Computed values

With RPBE//r2SCAN+rVV10, we obtain for the reaction O-SiMe3* + O → O-SiMe2(CH2)* + OH (hydrogen abstraction by a radical; following O-H* + SiMe3(NMe2) → O-SiMe3* + HNMe2; the grafted Si is bonded to one O of the surface) on α-cristobalite SiO₂(101) with 4.9 single Si-OH groups per nm² (1.63 nm² cell) (remark: not checked against measurements) an activation barrier (from the adsorbed state) of 0.05 eV, a transition-state energy (relative to the separated reactants) of 0.03 eV, a reverse barrier (from the adsorbed products) of 0.22 eV and an overall barrier (largest rise from any state to a later one, desorption included) of 0.05 eV. Calculations on the reaction Ru(C6H6)(chd) → RuC12H14(H)* (in which its Ru-C bond parts, with what it took from the surface in brackets; Ru(C6H6)(chd) = (benzene)(1,3-cyclohexadiene)ruthenium) on Si(100) (2×1) reconstructed surface with every dimer atom capped by one H (1.18 nm² cell) with rev-vdW-DF2//r2SCAN+rVV10 (remark: r2SCAN+rVV10 missed its lab check on barriers; a lower path may exist) yield an activation barrier (from the adsorbed state) of 1.31 eV and a transition-state energy (relative to the separated reactants) of 0.76 eV.